Computed values

At the PET-MAD-S 1.6 (machine-learned potential) level, CaPbAl₄S₈ (No. 89) shows a bulk elastic modulus of 42 GPa.
According to PW91, Zn3Bi2 (Pn-3m) (at 6 GPa) has a volume of 25.1 Å^3/atom.
According to PBE, Tl₂LiScF₆ (No. 225) (6 GPa) has a theoretical smallest valence-to-conduction band gap at the same k-point of 4.305 eV.
At the HSE06@PBE level, Ca4CSI2 (C2/m) shows a theoretical bandgap of 1.76 eV.
According to PBE, ZrRuN2 (R-3m) (at 10 GPa) has a volume of 10.3 Å^3/atom.
According to PBE, Ru3PtPdNi (Pmm2) (+2% biaxial strain in the (001) plane) has a distance from palladium to the furthest atom in its first coordination sphere of 2.764 Å and a lattice strain perpendicular to the (001) planes of -1.697 %.
At the PBEsol level, GaAlNP (No. 156) ((101̄0) plane strained biaxially by -3%) shows a frequency of the lowest Γ-point optical mode (negative values denote imaginary frequencies) of 103.3 cm⁻¹.
According to r2SCAN, BaSiSO₆ (No. 216) has a theoretical bandgap of 0.00 eV.
According to r2SCAN, CoPt₂NiSi₄ (No. 6) (1.5 GPa) has a density of states within about 0.2 eV of the Fermi energy of 0.274 states/eV per atom.
According to HSE06, MoSn₃S₈ (No. 6) has a theoretical bandgap of 0.00 eV.
At the HSE06+D4 level, a nanosheet of BiInSe₃ (remark: doubtful) shows a valence band maximum below the vacuum level of 6.21 eV.
According to PBEsol, a sheet of VSnSe4 has a net magnetic moment μ of 0.13 μB/atom.